{"formula": "gaseous SnMe2Et", "case": "name: ethyldimethyltin", "xc": "binary-encounter-Bethe (BEB) theory on G0W0 levels//ωB97X-D3(BJ)", "remark": "not checked against measurements", "total electron-impact ionization cross section at 50 eV [Å²]": 17.2, "total electron-impact ionization cross section at 70 eV [Å²]": 17.6, "total electron-impact ionization cross section at 100 eV [Å²]": 16.6, "total electron-impact ionization cross section at 200 eV [Å²]": 12.6, "total electron-impact ionization cross section at 500 eV [Å²]": 7.15, "total electron-impact ionization cross section at 1000 eV [Å²]": 4.27}
{"formula": "gaseous Hf(NMe2)3(O2CH)", "case": "name: tris(dimethylamido)(formato)hafnium", "xc": "binary-encounter-Bethe (BEB) theory on Hartree-Fock orbitals with an ωB97M-V threshold", "remark": "not checked against measurements", "total electron-impact ionization cross section at 50 eV [Å²]": 28.7, "total electron-impact ionization cross section at 70 eV [Å²]": 31.1, "total electron-impact ionization cross section at 100 eV [Å²]": 30.8, "total electron-impact ionization cross section at 200 eV [Å²]": 25.0, "total electron-impact ionization cross section at 500 eV [Å²]": 14.9, "total electron-impact ionization cross section at 1000 eV [Å²]": 9.12}